First-principles data

## V12Sn3As (Pmmm)
r²SCAN results
total magnetic moment per atom: 0.00 μB/atom

## Ca₃Fe₂W₂O₁₂ (Pm, #6)
r2SCAN+U results
total magnetic moment per atom: 0.00 μB/atom

## Rb₂Ce₂MnSe₆ (C2/m, #12)
r2SCAN+rVV10 results
total magnetic moment per atom: 0.45 μB/atom

## Fe4GeAs3 (Pm)
r²SCAN results
total magnetic moment per atom: 0.00 μB/atom